Simulation summary

Hg2NbF6 (P-31m), (10-10)-oriented surface, 4.3 Å film
functional: HSE06
DOS near E_F (about ±0.2 eV): 0.436 states/eV per atom

V5Ge (Cmmm)
functional: HISS
DOS near E_F (about ±0.2 eV): 0.472 states/eV per atom

IrRh2Pt (P4/mmm), (1 1 0)-oriented surface, 7.6 Å film
functional: PBEsol
DOS near E_F (about ±0.2 eV): 1.446 states/eV per atom

Ta2VMo3 (P4/mmm)
functional: r2SCAN
DOS near E_F (about ±0.2 eV): 0.715 states/eV per atom

Pt3Cu (R-3m), (11-20) surface, 4.1 Å film
functional: HSE06
DOS near E_F (about ±0.2 eV): 0.782 states/eV per atom

YTi2Al4 (I4/mmm)
functional: r2SCAN
DOS near E_F (about ±0.2 eV): 0.894 states/eV per atom

Sc3Ru2PdIn3 (P-62m), (10-10)-oriented surface, 13.2 Å film
functional: PBEsol
DOS near E_F (about ±0.2 eV): 0.780 states/eV per atom

TiWCu, (100)-oriented slab, about 8 Å thick (on the ordered crystal's own axes), with Ag for the outermost Cu
functional: N12
DOS near E_F (about ±0.2 eV): 0.973 states/eV per atom
spin polarization around the Fermi energy: 0.74 %
maximum spin magnetic moment on a single atom: 0.022 μ_B

YbCu2Si2 (I4/mmm)
functional: LDA
DOS near E_F (about ±0.2 eV): 0.295 states/eV per atom

Ca3Pd2Au (P4/mmm)
functional: r2SCAN
remark: doubtful
DOS near E_F (about ±0.2 eV): 0.388 states/eV per atom

Sr2NiCu (R3m)
functional: HSE06
DOS near E_F (about ±0.2 eV): 0.616 states/eV per atom
mean Fermi speed: 5.373 10⁵ m/s

Zr3ZnIn2 (P4/mmm), (1 1 0)-oriented surface, 4.4 Å film
functional: HISS
DOS near E_F (about ±0.2 eV): 1.207 states/eV per atom

LaAg2Sn (P63/mmc), (11-20)-oriented surface, 11.9 Å film
functional: SOGGA
DOS near E_F (about ±0.2 eV): 0.672 states/eV per atom

Sc6Sn2Si (P-62m), (10-10)-oriented surface, 13.3 Å film
functional: PBEsol
DOS near E_F (about ±0.2 eV): 1.598 states/eV per atom

ScPd5Ag2 (I4/mmm), (1 0 0)-oriented surface, 9.9 Å film
functional: r2SCAN
DOS near E_F (about ±0.2 eV): 0.446 states/eV per atom

IrCo2Al4 (R-3m), (0001) surface, 19.4 Å film
functional: r2SCAN
DOS near E_F (about ±0.2 eV): 0.585 states/eV per atom

WSi2C3 (Imm2), (1 0 0)-oriented surface, 6.1 Å film
functional: optB88-vdW
DOS near E_F (about ±0.2 eV): 0.460 states/eV per atom

PrCo2Si2 (I4/mmm)
functional: r2SCAN
DOS near E_F (about ±0.2 eV): 0.845 states/eV per atom
spin polarization around the Fermi energy: 51.95 %
maximum spin magnetic moment on a single atom: 1.843 μ_B

YScInAl (F-43m), (1 1 0)-oriented surface, 5.0 Å film
functional: r2SCAN
DOS near E_F (about ±0.2 eV): 0.925 states/eV per atom

NbMn2 (P63/mmc), (10-10)-oriented surface, 8.2 Å film
functional: LDA
DOS near E_F (about ±0.2 eV): 1.516 states/eV per atom

CaYPt2 (Amm2), (1 1 0)-oriented surface, 10.0 Å film
functional: N12
DOS near E_F (about ±0.2 eV): 0.478 states/eV per atom

In3Se2S2 (C2/m), (0 0 1)-oriented surface, 13.3 Å film
functional: r2SCAN
DOS near E_F (about ±0.2 eV): 0.195 states/eV per atom

TiSnS2Se2 (Imm2), (1 1 0)-oriented surface, 5.1 Å film
functional: r2SCAN
DOS near E_F (about ±0.2 eV): 0.250 states/eV per atom

SrPtAl2Si (I4mm), (1 0 0)-oriented surface, 10.5 Å film
functional: HSE06
remark: doubtful
DOS near E_F (about ±0.2 eV): 0.277 states/eV per atom